Relaxed structures from a DFT study of these cases:
- F on Si's site in NiSi (Pnma)
- interstitial F in NiSi (Pnma)
- off-center F on Ni's site in NiSi (Pnma)

They can include metastable forms and reference structures, such as a clean host or a free molecule. Learned potentials proposed many of the starting structures, and made any amorphous part.

A periodic cell (FNi96Si96), relaxed in r2SCAN:
193
Lattice="-10.2237 10.0283 0 10.2237 10.0283 0 0 -10.0283 -11.1466" pbc="T T T"
Si 0.92 -5.849 -10.683
Si 0.921 -2.503 -10.685
Si 6.032 -2.513 -10.685
Si 0.894 0.82 -10.701
Si 6.035 0.803 -10.709
Si -9.343 0.867 -10.699
Si -4.192 0.861 -10.709
Si 6.115 4.052 -10.703
Si -4.19 4.185 -10.684
Si 0.904 4.171 -10.682
Si 0.888 7.539 -10.679
Si -4.035 -2.386 -10.624
F 4.991 5.415 -10.436
Ni -2.563 -4.162 -10.1
Ni 2.515 -4.178 -10.095
Ni 2.522 -0.832 -10.099
Ni 7.628 -0.832 -10.098
Ni -7.747 -0.734 -10.14
Ni -2.533 -0.737 -10.098
Ni 2.485 2.425 -10.139
Ni -7.703 2.506 -10.096
Ni -2.594 2.499 -10.095
Ni 7.67 2.451 -10.086
Ni -2.588 5.848 -10.094
Ni 2.38 5.874 -10.136
Ni -0.046 -7.508 -9.413
Ni -0.042 -4.173 -9.42
Ni -5.107 -0.801 -9.422
Ni -0.032 -0.834 -9.415
Ni 5.077 -0.846 -9.415
Ni -5.145 2.52 -9.415
Ni -0.047 2.502 -9.413
Ni 5.12 2.45 -9.419
Ni -0.077 5.85 -9.421
Ni -5.151 5.851 -9.415
Ni -0.053 9.207 -9.415
Si 3.481 7.733 -8.929
Si -1.668 -5.832 -8.83
Si -1.653 -2.494 -8.844
Si 3.469 -2.509 -8.824
Si 3.476 0.808 -8.809
Si 8.59 0.814 -8.803
Si -6.745 0.862 -8.813
Si -1.621 0.869 -8.792
Si 3.449 3.881 -8.794
Si -6.756 4.18 -8.823
Si -1.648 4.172 -8.823
Si -1.649 7.527 -8.823
Ni 3.832 5.835 -8.049
Si 6.541 5.86 -8.031
Si 1.636 -4.178 -7.902
Si 1.637 -0.853 -7.899
Si -3.429 -0.827 -7.888
Si -8.596 2.523 -7.897
Si -3.469 2.517 -7.891
Si 1.615 2.483 -7.874
Si 6.793 2.5 -7.878
Si -3.475 5.851 -7.897
Si 1.586 5.851 -7.892
Si -3.468 9.183 -7.895
Si 1.641 9.202 -7.907
Ni 0.023 -5.837 -7.316
Ni 0.026 -2.513 -7.318
Ni -5.063 0.843 -7.308
Ni 0.049 0.825 -7.293
Ni 5.159 0.822 -7.297
Ni 5.202 4.033 -7.254
Ni -5.076 4.182 -7.305
Ni 0.038 4.181 -7.308
Ni -5.075 7.52 -7.303
Ni 0.041 7.527 -7.314
Ni 5.185 7.666 -7.261
Ni 0.043 10.865 -7.303
Ni -2.533 -2.57 -6.662
Ni 7.695 4.246 -6.65
Ni 2.596 -2.512 -6.627
Ni -2.505 0.849 -6.618
Ni 2.59 0.804 -6.617
Ni 2.591 4.143 -6.588
Ni -7.63 4.185 -6.627
Ni -2.514 4.188 -6.625
Ni -2.516 7.514 -6.625
Ni 2.595 7.555 -6.618
Ni -2.51 10.846 -6.616
Ni 2.586 10.882 -6.63
Si -0.938 12.552 -6.058
Si -0.918 -4.174 -6.037
Si -0.936 -0.856 -6.049
Si 4.203 -0.843 -6.027
Si -6.024 2.506 -6.042
Si -0.908 2.511 -6.035
Si 4.194 2.456 -5.987
Si -6.028 5.851 -6.033
Si -0.911 5.854 -6.033
Si -0.913 9.186 -6.034
Si 4.191 9.242 -5.996
Si 4.254 5.86 -5.926
Si 0.907 -2.509 -5.12
Si -4.189 0.838 -5.108
Si 0.91 0.826 -5.101
Si -4.197 4.18 -5.11
Si 0.913 4.18 -5.107
Si 6.037 4.156 -5.091
Si -4.199 7.516 -5.106
Si 0.924 7.52 -5.12
Si 6.035 7.547 -5.098
Si -4.189 10.853 -5.095
Si 0.904 10.864 -5.114
Si 0.906 14.212 -5.12
Ni -2.594 -0.839 -4.519
Ni 2.513 -0.847 -4.52
Ni -2.59 2.514 -4.529
Ni 2.509 2.494 -4.506
Ni 2.518 5.849 -4.503
Ni -7.707 5.858 -4.509
Ni -2.596 5.851 -4.52
Ni 7.625 5.853 -4.519
Ni -2.594 9.18 -4.516
Ni 2.509 9.201 -4.513
Ni -2.592 12.533 -4.519
Ni 2.503 12.531 -4.542
Ni -5.151 2.501 -3.858
Ni -0.055 12.537 -3.857
Ni -0.05 -0.842 -3.847
Ni -0.038 2.509 -3.842
Ni 5.075 2.492 -3.815
Ni -5.155 5.847 -3.834
Ni -0.032 5.854 -3.843
Ni 5.088 5.851 -3.818
Ni -5.146 9.183 -3.828
Ni -0.037 9.186 -3.844
Ni 5.075 9.21 -3.817
Ni -0.04 15.88 -3.846
Si -1.641 0.838 -3.264
Si -6.768 4.159 -3.278
Si -1.634 4.182 -3.261
Si -1.633 7.517 -3.256
Si 8.578 7.519 -3.253
Si -1.643 10.857 -3.259
Si 3.468 10.871 -3.256
Si -1.643 14.209 -3.259
Si 3.469 0.827 -3.246
Si 3.471 4.17 -3.243
Si -6.745 7.531 -3.24
Si 3.472 7.53 -3.246
Si 1.622 12.511 -2.359
Si -3.459 2.499 -2.349
Si 1.639 2.511 -2.323
Si -3.471 5.848 -2.32
Si 1.652 5.849 -2.316
Si 6.768 5.849 -2.315
Si -8.597 9.214 -2.341
Si -3.467 9.19 -2.314
Si 1.643 9.194 -2.325
Si 6.758 9.197 -2.32
Si -3.462 12.535 -2.325
Si 1.628 15.884 -2.314
Ni -5.074 4.134 -1.793
Ni 0.032 0.842 -1.743
Ni 0.044 4.187 -1.739
Ni 5.155 4.177 -1.733
Ni -5.069 7.506 -1.684
Ni 0.054 7.516 -1.741
Ni 5.153 7.522 -1.733
Ni -5.066 10.867 -1.74
Ni 0.038 10.862 -1.747
Ni 5.156 10.87 -1.743
Ni 0.038 14.21 -1.742
Ni 0.035 17.548 -1.737
Ni -2.511 4.182 -1.071
Ni -2.492 7.526 -1.067
Ni 2.604 7.528 -1.052
Ni 7.706 7.528 -1.056
Ni -7.637 10.875 -1.06
Ni -2.499 10.879 -1.065
Ni 2.594 10.866 -1.065
Ni 7.717 10.867 -1.064
Ni 2.572 14.138 -1.07
Ni -2.515 14.197 -1.057
Ni 2.602 4.171 -1.049
Ni -7.645 7.594 -1.043
Si -6.26 5.83 -0.722
Si -0.905 2.517 -0.476
Si 4.197 5.85 -0.468
Si -0.895 5.851 -0.47
Si -6.009 9.209 -0.454
Si -0.89 9.191 -0.48
Si 4.2 9.198 -0.473
Si 9.312 9.192 -0.468
Si -6.022 12.534 -0.467
Si -0.903 12.542 -0.466
Si 4.217 12.533 -0.46
Si -0.925 15.877 -0.478
